First-principles data

With HSE06, we obtain for Zr2S (space group P63/mmc) a calculated electronic band gap of 0.00 eV.

With PET-MAD-S 1.6 (machine-learned potential), we obtain for InAlB2Sb3P (space group #25) an enthalpy of formation of 0.18 eV per atom.

With r2SCAN, we obtain for BaCa2S3 (space group Immm) a ⟨ε_∞⟩ of 4.544 and an isotropically averaged refractive index n(λ → ∞) of 2.132.

Calculations on NbSi2C3 (space group P63mc) with MACE-MPA-0 (machine-learned potential) yield an enthalpy of formation of -0.04 eV per atom.

With r2SCAN+SOC, we obtain for YPd2Al3 (space group #191) ((10-10)-plane biaxial strain: +3%, cell clamped out of plane) a density of states N(E) averaged over approximately E_F ± 0.2 eV of 0.405 states/eV per atom, a strain energy per atom of 27.86 meV per atom and a half-trace of the in-plane stress tensor (compression negative) of 7.912 GPa.

With PBEsol, we obtain for Rh2Cu3 (space group R-3m) a transverse wave speed c_T in a polycrystalline solid of 2.687 km s⁻¹ and a Debye temperature (elastic) of 379.6 K.

With r2SCAN, we obtain for Y10PN (space group #10) a calculated electronic band gap of 0.00 eV.

Calculations on chalcopyrite ZnSiP2 with PBEsol yield an enthalpy of formation of -0.32 eV per atom. Experimentally, it has a formation enthalpy of -123.9 kJ/mol, or -0.321 eV/atom.

Calculations on Pd6Au2CdAg3 (space group #107) with r2SCAN yield a density of states N(E) averaged over approximately E_F ± 0.4 eV of 0.494 states/eV per atom.

Calculations on Ti3Cu4 (space group #139) (+1% axial strain along [001] at fixed cross-section) with HSE06 yield a magnetization M of 0.09 μB per atom.

With r2SCAN, we obtain for La2Sc3P4As (space group #44) a lowest zone-centre optic mode frequency (negative when imaginary) of 59.11 cm^-1.

With MACE-MPA-0 (machine-learned potential), we obtain for Hg4Se3S (space group #38) (ε_[010] = -4.5%, uniaxial) a strain energy per atom of 5.581 meV per atom and a stress along the uniaxial loading direction (positive for tension) of -1.250 GPa.